First-principles data

BaTaO$_2$N (space group P4/mmm, No. 123), n-type carriers by HSE06+SOC → highest power factor normalised by the relaxation time at room temperature with a Seebeck coefficient of magnitude no less than 100 microvolts per K 8.2 ×10¹⁰ W/(m K² s), highest power factor normalised by the relaxation time at 600 K with a Seebeck coefficient of magnitude no less than 100 microvolts per K 35 ×10¹⁰ W/(m K² s)
AlGeTe3 (space group P-31m), electrons by HSE06+SOC → Seebeck coefficient S at room temperature and doping concentration 1e+18 cm⁻³ -459 uV/K, Seebeck coefficient S at room temperature and doping concentration 1e+19 cm⁻³ -282 uV/K, Seebeck coefficient S at room temperature and doping concentration 1e+20 cm⁻³ -171 uV/K, Seebeck coefficient S at room temperature and doping concentration 1e+21 cm⁻³ -59 uV/K
copper tin sulfide Cu$_2$SnS$_2$ (space group Pm, No. 6) by r²SCAN → high-frequency edge of the phonon DOS 331 1/cm, DOS-weighted average phonon frequency ω$_{av}$ 149 1/cm, Debye temperature from the first moment of the phonon density of states 286 K, largest gap in the vibrational density of states (VDOS) 23 1/cm, phonon zero-point energy E$_{ZP}$ 27.7 meV/atom, constant-volume specific heat capacity at 298 K 0.379 J g⁻¹ K⁻¹
ZrSi2O6 (space group C2/c), at 600 K by r²SCAN → size of cubic forces relative to harmonic forces in per cent for classical thermal motion 18, 4ph percentage of the scattering rate of heat-carrying modes 21, 100 × κ$_C$/(κ$_P$ + κ$_C$) 13